Computed values

Calculations on a neutral Se vacancy (site 1 of 3) in Pb2Cd2SSe3 (P1) (32-atom cell) with hybrid DFT (HSE06) yield a theoretical widest band gap in the vicinity of the Fermi level of 1.379 eV and a theoretical HOMO-LUMO energy gap ΔEHL of 1.379 eV.

Calculations on a neutral O vacancy in Ba2LaRuO6 (R-3) (30-atom cell) with hybrid DFT (HSE06) (remark: not the ground state; doubtful) yield a theoretical widest band gap in the vicinity of the Fermi level of 0.370 eV.

Calculations on an O_{i}^0 center in AgIn4AlSe8 (P-42m) (28-atom cell) with HISS yield a theoretical widest band gap in the vicinity of the Fermi level of 1.685 eV and a theoretical HOMO-LUMO energy gap ΔEHL of 1.685 eV.

Calculations on Rb4KF5 (I4/m) with BEEF-vdW yield a theoretical widest band gap in the vicinity of the Fermi level of 6.040 eV and a theoretical HOMO-LUMO energy gap ΔEHL of 6.040 eV.

With hybrid DFT (HSE06), we obtain for a Bi_{Cu} center in stannite-type Cu2ZnSnS4 (1 in 10) a theoretical widest band gap in the vicinity of the Fermi level of 1.002 eV and a theoretical HOMO-LUMO energy gap ΔEHL of 0.000 eV.

Calculations on a neutral Mg vacancy (site 1 of 2) in MgHg2Te3 (P3m1) (48-atom cell) with B3LYP (remark: doubtful: the run may have ended in a false, metastable or unconverged electronic or spin state) yield a theoretical widest band gap in the vicinity of the Fermi level of 0.378 eV, a total magnetic moment per cell of 0.000 Bohr magnetons and a highest spin magnetic moment among all atomic sites of 0.050 Bohr magnetons.

Calculations on a Nb_{Hf} center (site 2 of 4) in Hf4S5Se3 (P3m1) (1 in 12) with r2SCAN+D3(BJ) (remark: doubtful) yield a theoretical widest band gap in the vicinity of the Fermi level of 0.264 eV.

With HISS+SOC, we obtain for Cd3Hg3S2Te4 (Pm) a theoretical widest band gap in the vicinity of the Fermi level of 0.315 eV and a theoretical HOMO-LUMO energy gap ΔEHL of 0.315 eV.